DFT results

* NiAs-type MgSe (P63/mmc): r²SCAN+D3(BJ) energy relative to the zinc blende structure -20.24 meV/atom
* Mn₃Co₆Ga₂Sn (P3̄m1), uniaxial ε_[0001] = -3.6%, ε⊥ = 0: DFT-PBEsol (remark: doubtful) energy relative to the unstrained cell 20.88 meV/atom
* TiZr₂S₆ (Immm): DFT-PBE net moment 0.03 μB/atom
* Li2VSe2 (Fmm2): DFT-PBEsol volume 20.0 Å³/atom
* In2Ga2Se3Te (P3m1), +0.75% shear strain between [1-100] and [0001]: rev-vdW-DF2 calculated band gap 0.00 eV
* cubic perovskite CaHfO₃, 9 GPa: DFT-PBEsol volume 12.8 Å³/atom
* CsSbSe₂ (P2/c): HSE06@PBE calculated band gap 2.07 eV
* V₆BiN₂ (P312): PET-OMAD-S (machine-learned potential) energy of formation -0.25 eV/atom
* CdHgBe₂S₄ (P3m1): DFT-r2SCAN lowest optical phonon at the zone centre (negative if imaginary) 32.03 cm⁻¹, mean electronic relative permittivity 5.885, long-wavelength refractive index (mean over directions) 2.426
* ZnGeN2 (R3m), -0.8% biaxial strain in the (0001) plane: DFT-PBEsol lattice constant a 3.158 Å, lattice constant c 15.82 Å, density 6.052 g/cm³, mean distance to the nearest neighbour 1.867 Å, shortest distance from N to its first shell of neighbours 1.777 Å, longest distance from N to its first shell of neighbours 2.078 Å
* ScGaO₃ (P6₃/mmc): RPBE hole mass (harmonic mean over directions) 1.110 m_e
* W3MoS4Se4 (Pmm2), -2% biaxial strain in the (010) plane: GFN1-xTB (tight binding) energy relative to the unstrained cell 9.723 meV/atom, mean in-plane stress, positive in tension -4.489 GPa
* MgGeSn₂N₄ (I4̄): DFT (LDA) density of states within about 0.2 eV of the Fermi level 0.127 states/eV per atom
* AgCu4As3S4 (Pm): DFT-PBE shortest distance from S to its first shell of neighbours 2.234 Å, longest distance from S to its first shell of neighbours 2.444 Å
* simple cubic Sn, starting from the R3̄m structure: DFT (LDA) calculated band gap 0.00 eV; vs measured: Sn (α, Fd-3m): band gap 0.0 eV (300 K)
* TaMoSe₂Te₂ (P3m1), +2.4% (0001) biaxial strain, out-of-plane dimension fixed: DFT-r2SCAN density of states within about 0.2 eV of the Fermi level 0.484 states/eV per atom
* In₃GaPAs₃ (Pmm2), -3% equibiaxial strain in (001): PBE+D3(BJ) (remark: doubtful: the gap is so narrow that the bands may be crossed or inverted) calculated smallest direct gap 0.040 eV
* ScAlO₃ (R3̄c), 2.5 GPa: DFT-PBEsol calculated smallest direct gap 4.015 eV
* NbW2Mo3 (C2/m), +1.6% biaxial strain in the (001) plane: DFT (LDA) density of states within about 0.2 eV of the Fermi level 0.496 states/eV per atom, mean in-plane stress, positive in tension 7.715 GPa
* tetragonal Ruddlesden-Popper Sr₃Hf₂O₇ (I4/mmm), 1.5 GPa: MACE-MPA-0+D3(BJ) (machine-learned potential) volume 14.6 Å³/atom
* Eu₂Sc₂Ni₇Ge₂ (Pbam): PBE+U largest spin moment on one atom 6.720 μB
* Sr₄V₃O₁₀ (I4/mmm), +1% (001) biaxial strain, out-of-plane dimension fixed: DFT-PBE density of states within about 0.4 eV of the Fermi level 0.343 states/eV per atom, spin polarisation near the Fermi level 55.99 %, largest spin moment on one atom 0.909 μB, energy relative to the unstrained cell 5.639 meV/atom, mean in-plane stress, positive in tension 2.373 GPa
* RuCo (Pm3̄m): PET-OMat-S (machine-learned potential) (remark: without LO-TO splitting) top optical phonon 187 cm-1
* SrGaNO₂ (P4/mmm): DFT-PBE density 5.321 g/cm³, mean distance to the nearest neighbour 2.144 Å, lattice constant a 4.048 Å, lattice constant c 3.873 Å, mean distance from the Ga site to its 6 nearest neighbours 1.995 Å